DFT results

- Gd3GaO6 (Cmc2_1), U: 5, valence: 3: r2SCAN+U, with Gd³⁺ and U = 5 eV position of the highest filled 4f level by r2SCAN+U -4.7 eV, position of the lowest empty 4f level by r2SCAN+U 7.0 eV
- KHg (P-1): r2SCAN energy of formation -0.27 eV/atom; vs experiment: formation enthalpy -54.4 kJ/mol
- LiAg4Sb (Cmmm), (151) slab: r2SCAN surface energy 0.68 J/m2
- Ni: r2SCAN mean energy of a set of vacancies 1.54 eV
- CoF2 (P4_2/mnm): r2SCAN density 4.65 g/cm³, cohesive energy 4.41 eV/atom; vs experiment: density 4.46 g/cm³ (tetragonal), cohesive energy 4.37 eV per atom (heats of formation)
- W2B3 (Imm2): r2SCAN energy of formation -0.30 eV/atom
- HfTi5N5 (C2/m), dilute Cu impurity: r2SCAN heat of solution of Cu 2.50 eV, heat of solution of Cu at saturation 2.59 eV, change of volume by one atom of Cu 0.0 Å³, excess of the heat at saturation over that from the element 0.09 eV
- Zr7Ta8ReC16 (P-1): PBEsol net moment 0.00 μB/atom
- SrRh4As12 (Im-3): r2SCAN shear modulus 67 GPa, Young's modulus 169 GPa
- Mn2Ru3Al6 (I4/mmm): r2SCAN energy of formation -0.52 eV/atom
- BiScSe3 (Pnma): r2SCAN+rVV10 density 6.15 g/cm³, energy above competing phases 17 meV/atom, cohesive energy 4.16 eV/atom
- gamma-LiAlO2: r2SCAN density 2.63 g/cm³, energy above competing phases 11 meV/atom, cohesive energy 5.67 eV/atom; vs experiment: density 2.56 g/cm³ (γ-NaAlO2 type)